DFT results

| Crystal | Case | Method | Remark | Result |
|---|---|---|---|---|
| amorphous 3:1:2 indium-gallium-zinc oxide | O atom (bonded to 3 In and 1 Ga at 1.84 to 2.53 Å), undefected host, quenched structure no. 3 | r²SCAN with semicore states | such values missed their lab check; a learned potential made the glass | ¹⁷O quadrupole coupling constant (C_Q) -3.05 MHz |
| non-polar orthorhombic (Pbcn) HfO2 | clamped to the polar phase's (001) plane at +2% biaxial strain, in its own lowest orientation | PBEsol | not checked against measurements | ΔE relative to the polar Pca2_1 film 113.5 meV per formula unit |
| amorphous ternary oxide containing indium and zinc in a mole ratio of 1 to 3 | Zn atom (bonded to 4 O; 3.92 Å from the defect) at an O vacancy (charge +2; the missing O was bonded to 4 Zn; nearest metals Zn at 2.4 Å, Zn at 2.5 Å, Zn at 2.5 Å, Zn at 2.6 Å and Zn at 2.8 Å) | LAK on r²SCAN geometries | such values missed their lab check; a learned potential made the glass | ⁶⁷Zn quadrupole coupling constant (C_Q) -17.4 MHz |
| clean Ru(0001) | reaction Ru(EtCp)(dmpd) → C14H19Ru* + H* (by C-H scission; Ru(EtCp)(dmpd) = (2,4-dimethylpentadienyl)(ethylcyclopentadienyl)ruthenium) at a full inhibitor layer of butanethiol (bound by BuSH → C4H9S* + ½ H2; 5.7 per nm²), 1.57 nm² surface unit cell, gas-phase pressure of 10 Pa | transition-state theory on optB88-vdW//r²SCAN+rVV10 | not checked against measurements; a surface atom is drawn up, over an unknown barrier; from a constrained structure, not a true saddle; with estimated vibrations | Arrhenius activation energy of the reaction from the adsorbed state at 250 °C 4.98 eV; common logarithm of the forward reaction rate coefficient (per second, from the adsorbed state) at 250 °C -34.0; log10 of the reactive sticking coefficient at 250 °C -47.3 |
| gas-phase dissociative ionization e⁻ + Ti(NEtMe) → Ti⁺ + NEtMe + 2 e⁻ | - | r²SCAN-D4//ωB97X-D3(BJ) | not checked against measurements; a ground state's spin is unsure | thermochemical onset at 0 K 9.57 eV |
| 5-layer stack of BN in Ab Ca Ab Ba Ab stacking | sites labeled bottom to top, uppercase for anions and lowercase for cations | LDA | not checked against measurements | calculated band gap 4.0 eV |
| interstitial molecular O2 in amorphous InGaZnO4 quenched at 3 K/ps | site bordering a void, molecular O2 with S = 1 for q = 0, O–In bond length 2.58 Å, other O without metal bonds | r²SCAN | a learned potential made the glass; not checked against measurements, and a related check on crystals missed; one site in one model | (0/2-) defect level below the bottom of the conduction band 0.52 eV; (0/1-) defect level below the bottom of the conduction band 0.65 eV; (1-/2-) defect level below the bottom of the conduction band 0.39 eV |
| (10-12)[1-210] STGB in hcp Os | - | RPBE | not checked against measurements | work of separation (W_sep) 5.59 J/m2 |